DFT results

| Compound | System | Theory | Remark | Result |
|---|---|---|---|---|
| outward hopping of O atoms at the NiSi(111) surface with Ni/Si termination | axes b < a < c, the most weakly bound atom of an adsorbed layer of 5.2 O atoms/nm² (4 per cell), with the others left on the surface, from its most stable site up to 2.15 Å deep to that on the surface | r2SCAN+rVV10 on rescaled rev-vdW-DF2 geometries | not checked against measurements; the layer reconstructs the surface, and other reconstructions may be lower; the saddle leads to a state with a displaced host atom | overall barrier height excluding zero-point energy 0.85 eV |
| InF3(01-12) | ligand transfer F* + Hacac → acac* + HF, which hands acac to a top In atom (originally bonded to 6 F), 1.17 nm² cell | r2SCAN+rVV10 | this method missed its lab check on barriers; the barrier may be largely the molecule's release from another site; the product has a lower form | largest cumulative energy rise from any state to a later one on the reaction and desorption pathway 1.59 eV |
| nitrogen outdiffusion at the rhodium (111) surface | weakest-bound N_ads of 3 per cell (5.3 atoms nm⁻²), starting 2.15–4.3 Å below the surface and ending in the first 2.15 Å below it, both at minimum-energy sites, coadsorbates staying on the surface | r2SCAN+rVV10 on rescaled rev-vdW-DF2 geometries | not checked against measurements; the slab may have a lower magnetic state | overall barrier height excluding zero-point energy 1.63 eV |
| InP(100)-(2×2), ending in P dimers with one H each | etch step *In + *PH2 + HF(g) → *In-F + PH3(g) (HF turning PH2 into PH3; once the site has reacted with 1 HF), 1.39 nm² slab cell | r2SCAN+rVV10 | not checked against measurements; a better way to the gas may need less; a spin crossing wasn't calculated | largest cumulative energy rise from any state to a later one on the reaction and desorption pathway 2.42 eV |
| NiAl(110) with 1.1 Cl per nm² on its terrace | etch step *NiCl + *Cl → NiCl2(g) (the Ni is an adatom, and takes Cl from the terrace), 0.92 nm² cell | rev-vdW-DF2//r2SCAN+rVV10 | not checked against measurements; the open-shell product is less sure; the saddle may be that of another motion | largest cumulative energy rise from any state to a later one on the reaction and desorption pathway 2.96 eV |
| outward diffusion of O at the Al/Co-terminated CoAl(110) surface | 1.5 O atoms/nm², from its most stable site 2.15 to 4.3 Å deep to that up to 2.15 Å deep | RPBE on rescaled rev-vdW-DF2 geometries | not checked against measurements | overall barrier height excluding zero-point energy 0.02 eV |
| N diffusion into the Si-terminated (112) surface of tetragonal MoSi<sub>2</sub> | N coverage 1.2 atoms/nm², from the most stable surface site to the most stable subsurface site up to 2.15 Å deep | RPBE on rescaled rev-vdW-DF2 geometries | not checked against measurements | overall barrier height excluding zero-point energy 2.31 eV |
| hydroxylated monoclinic ZrO<sub>2</sub>(-111) with 4.5 bridging OH/nm² | reaction O-H* + Hf(NEtMe)4 → O-Hf(NEtMe)3* + HNEtMe (first ligand exchange), in-plane supercell area 1.33 nm² | RPBE//r2SCAN+rVV10 | r2SCAN+rVV10 missed its lab check on barriers | max(E<sub>j</sub> − E<sub>i</sub>) over all states i and later states j of the reaction path, including the desorbed state 1.66 eV |
| amorphous InGaZnO4 with 6.9 OH per nm² | etch step *In + *OH + HF(g) + NH3(g) → *In-F + H2O(g) + NH3(g) (HF turning OH into H2O, with NH3 as the proton's relay, with its F going to In), 1.16 nm² cell | r2SCAN+rVV10 | not checked against measurements; a barrierless path may exist; a better way to the gas may need less; a higher saddle may lie on the way; one patch of a glass that a learned potential made; other bonds change too; the saddle covers only a later part of the step; the surface is metastable, as it has a lower form | largest cumulative energy rise from any state to a later one on the reaction and desorption pathway 1.63 eV |
| Mo(110) with its terrace covered by 0.9 Br per nm² | etch step *Mo + *Br → MoBr(g) (the Mo is an adatom, and takes Br from the terrace), 1.12 nm² slab cell | rev-vdW-DF2//r2SCAN+rVV10 | not checked against measurements; a higher saddle may lie on the way; a lower path may exist; the open-shell product is less sure | largest cumulative energy rise from any state to a later one on the reaction and desorption pathway 6.22 eV |
| hydroxylated (101) face of α-cristobalite (SiO<sub>2</sub>) bearing 4.9 Q³ silanols per nm² | etch step (*O)3TiF + HF(g) + H2O(g) → (*O)2TiF2···*OH + H2O(g) (HF adding across the Ti-O back bond, with H2O as the proton's relay; Ti in place of the reacting Si atom), A<sub>cell</sub> = 1.63 nm² | HSE06-D3(BJ)//r2SCAN+rVV10 with a CCSD(T) cluster correction | r2SCAN+rVV10 missed its lab check on barriers; a better way to the gas may need less; a lower adsorbed state, with the proton already passed, may exist | max(E<sub>later</sub> − E<sub>earlier</sub>) over all pairs of states on the reaction pathway, desorption included 0.84 eV |
| Si(100) 2×1 with both atoms of every dimer bearing one F | etch step (*Si)SiF3 + F(g) → *Si• + SiF4(g) (F• breaking the last Si-Si back bond; once the site has reacted with 2 F2; Ge in place of one of the site's Si neighbours), 1.18 nm² slab cell | HSE06-D3(BJ)//r2SCAN+rVV10 | this method missed its lab check on barriers; its electronic state is in doubt; no saddle was found; semilocal DFT tends to lower or remove radicals' barriers | largest cumulative energy rise from any state to a later one on the reaction and desorption pathway 0.43 eV |
| Ir(111) with its terrace covered by 3.9 F per nm² | etch step *IrF + *F → IrF2(g) (the Ir is an adatom, and takes F from the terrace), 1.02 nm² slab cell | r2SCAN+rVV10 | not checked against measurements; a higher saddle may lie on the way; the open-shell product is less sure | largest cumulative energy rise from any state to a later one on the reaction and desorption pathway 4.40 eV |
| hydrogen outdiffusion at the ruthenium (0001) surface | H adlayer at 10.5 at./nm² (6 at./cell), only the most weakly held atom starting below the surface, from its energetically preferred site within a depth of 2.15 Å to its preferred surface site | r2SCAN+rVV10 on rescaled rev-vdW-DF2 geometries | not checked against measurements; the saddle leads to a state with another adatom moved | overall barrier height excluding zero-point energy 0.06 eV |
| hydroxyl-covered α-Al<sub>2</sub>O<sub>3</sub>(0001) surface bearing 15.3 bridging OH groups nm⁻² | reaction O-H* + SiMe3(NMe2) → O-SiMe3* + HNMe2 (first ligand exchange), in-plane supercell area 1.37 nm² | RPBE//r2SCAN+rVV10 | r2SCAN+rVV10 missed its lab check on barriers; a higher saddle may lie on the way; a lower path may exist; includes a rearrangement after desorption; no saddle was found; the by-product is still bonded | max(E<sub>j</sub> − E<sub>i</sub>) over all states i and later states j of the reaction path, including the desorbed state 3.03 eV |
| Nb(110) with its terrace covered by 0.8 Cl per nm² | etch step *NbO + *Cl → NbOCl(g) (the Nb is an adatom, and takes Cl from the terrace), 1.23 nm² slab cell | RPBE//r2SCAN+rVV10 | not checked against measurements; its electronic state is in doubt; the open-shell product is less sure; the saddle may be that of another motion | largest cumulative energy rise from any state to a later one on the reaction and desorption pathway 4.11 eV |
| hydroxylated anatase TiO2(001), with 4.7 terminal OH per nm² | reaction O-H* + Hf(NMe2)4 → O-Hf(NMe2)3* + HNMe2 (first ligand exchange), 1.28 nm² cell | rev-vdW-DF2//r2SCAN+rVV10 | r2SCAN+rVV10 missed its lab check on barriers; no saddle was found | max(E<sub>j</sub> − E<sub>i</sub>) over all states i and later states j of the reaction path, including the desorbed state 0.47 eV |
| outward O diffusion at NiSi<sub>2</sub>(111) (Si-terminated) | absorbed O (up to 2.58 Å deep) to adsorbed, each in its lowest-energy site, 2.0 atoms/nm² | rev-vdW-DF2 | not checked against measurements | overall barrier height excluding zero-point energy 0.93 eV; barrier zero-point correction ΔZPE -0.04 eV; prefactor of the rate constant at 300 °C 7.2e+12 s⁻¹ |
| O diffusion into the Al/Sc-terminated Al<sub>3</sub>Sc(111) surface | O coverage 1.1 atoms/nm², from the most stable surface site to the most stable subsurface site up to 2.15 Å deep | r2SCAN+rVV10 on rescaled rev-vdW-DF2 geometries | not checked against measurements | overall barrier height excluding zero-point energy 1.68 eV |
| N out-diffusion at the Al-terminated θ-CuAl<sub>2</sub>(001) surface | N adlayer at 5.5 at./nm² (4 at./cell), only the most weakly held atom starting below the surface, from its energetically preferred site within a depth of 2.15 Å to its preferred surface site | r2SCAN+rVV10 on rescaled rev-vdW-DF2 geometries | not checked against measurements; a whole plane shifted sideways, so it may depend on the slab's size; the saddle leads to a state with a displaced host atom | overall barrier height excluding zero-point energy 1.00 eV |
| inward diffusion of H at the Si-terminated tetragonal WSi2(112) surface | 1.2 H atoms/nm², from its most stable site up to 2.15 Å deep to that 2.15 to 4.3 Å deep | RPBE on rescaled rev-vdW-DF2 geometries | not checked against measurements | overall barrier height excluding zero-point energy 0.38 eV |
| outward diffusion of O at the Co/Si-terminated CoSi(100) surface | 1.3 O atoms/nm², from its most stable site 2.15 to 4.3 Å deep to that up to 2.15 Å deep | BEEF-vdW on rescaled rev-vdW-DF2 geometries | not checked against measurements; a lower route may have been missed | overall barrier height excluding zero-point energy 0.78 eV |
| H-covered (11-20) face of 4H-SiC | reaction NH2(g) + H* → NH3(g) (abstraction by a radical) at a surface Si atom, in-plane supercell area 1.07 nm² | ωB97M-V//r2SCAN+rVV10 with a CCSD(T) cluster correction | r2SCAN+rVV10 missed its lab check on barriers; no saddle was found | max(E<sub>j</sub> − E<sub>i</sub>) over all states i and later states j of the reaction path, including the desorbed state 0.22 eV |
| OH-terminated a-HfO<sub>2</sub>, 6.7 OH/nm² | etch step *Hf + *OH + HCl(g) + H2O(g) → *Hf-Cl + H2O(g) + H2O(g) (HCl turning OH into H2O, with H2O as the proton's relay), 1.19 nm² slab cell | HSE06-D3(BJ)//r2SCAN+rVV10 | not checked against measurements; no saddle was found; one patch of a glass that a learned potential made; the barrier from the intact adsorbed state is unknown | largest cumulative energy rise from any state to a later one on the reaction and desorption pathway 1.17 eV |